First-principles data

At the HSE12 level, palladium at the scandium position (Pd_Sc) in thortveitite-type scandium pyrosilicate (substitution level 1/8) (remark: doubtful) shows a calculated largest energy gap near the Fermi level of 2.965 eV.